compound & space group & method & result \\
\hline
monoclinic Ta$_2$RhIrSn$_2$ & Pm, monoclinic & DFT-r2SCAN & mean Bader effective charge Q$_B$ of Ta 1.44 e; mean Bader effective charge Q$_B$ of Rh -1.52 e; mean Bader effective charge Q$_B$ of Ir -1.90 e; mean Bader effective charge Q$_B$ of Sn 0.27 e \\
rhombohedral HfTi$_2$Zn$_9$ & R$\bar{3}$m, rhombohedral & DFT-r2SCAN & mean Bader effective charge Q$_B$ of Hf 1.41 e; mean Bader effective charge Q$_B$ of Ti 1.16 e; mean Bader effective charge Q$_B$ of Zn -0.41 e \\
tetragonal Sr$_2$PtAu$_3$Ge$_4$ & P$\bar{4}$m2, tetragonal & DFT-r2SCAN & mean Bader effective charge Q$_B$ of Sr 1.45 e; mean Bader effective charge Q$_B$ of Pt -0.91 e; mean Bader effective charge Q$_B$ of Au -0.88 e; mean Bader effective charge Q$_B$ of Ge 0.16 e \\
orthorhombic La$_2$PtCu$_5$ & Cmcm, orthorhombic & DFT-r2SCAN & mean Bader effective charge Q$_B$ of La 1.53 e; mean Bader effective charge Q$_B$ of Pt -1.43 e; mean Bader effective charge Q$_B$ of Cu -0.33 e \\
trigonal CeVSbO$_6$ & P$\bar{3}$1c, trigonal & r²SCAN+U & mean Bader effective charge Q$_B$ of Ce 2.48 e; mean Bader effective charge Q$_B$ of V 2.04 e; mean Bader effective charge Q$_B$ of Sb 3.05 e; mean Bader effective charge Q$_B$ of O -1.26 e \\
Cs2NaAlH6 & R-3m & DFT-r2SCAN & mean Bader effective charge Q$_B$ of Cs 0.77 e; mean Bader effective charge Q$_B$ of Na 0.84 e; mean Bader effective charge Q$_B$ of Al 2.33 e; mean Bader effective charge Q$_B$ of H -0.78 e \\
tetragonal Rb$_3$Tl$_2$Cl$_3$F$_2$ & I4/mmm, tetragonal & r²SCAN+rVV10 & mean Bader effective charge Q$_B$ of Rb 0.85 e; mean Bader effective charge Q$_B$ of Tl 0.80 e; mean Bader effective charge Q$_B$ of Cl -0.85 e; mean Bader effective charge Q$_B$ of F -0.81 e \\
cubic La$_2$Ti$_3$O$_9$ & I23, cubic & DFT-r2SCAN & mean Bader effective charge Q$_B$ of La 2.22 e; mean Bader effective charge Q$_B$ of Ti 2.32 e; mean Bader effective charge Q$_B$ of O -1.27 e \\
Pt7CuGe2 & I4/mmm & DFT-r2SCAN & mean Bader effective charge Q$_B$ of Pt -0.32 e; mean Bader effective charge Q$_B$ of Cu 0.52 e; mean Bader effective charge Q$_B$ of Ge 0.86 e \\
tetragonal Na$_2$NiH$_5$ & P4/mmm, tetragonal & DFT-r2SCAN & mean Bader effective charge Q$_B$ of Na 0.86 e; mean Bader effective charge Q$_B$ of Ni 0.31 e; mean Bader effective charge Q$_B$ of H -0.40 e \\
orthorhombic SrRhBi$_2$ & Immm, orthorhombic & r²SCAN+rVV10 & mean Bader effective charge Q$_B$ of Sr 1.38 e; mean Bader effective charge Q$_B$ of Rh -0.81 e; mean Bader effective charge Q$_B$ of Bi -0.28 e \\
tetragonal CsTl$_2$ZnCl$_5$ & I4/mcm, tetragonal & r²SCAN+rVV10 & mean Bader effective charge Q$_B$ of Cs 0.87 e; mean Bader effective charge Q$_B$ of Tl 0.76 e; mean Bader effective charge Q$_B$ of Zn 1.16 e; mean Bader effective charge Q$_B$ of Cl -0.71 e \\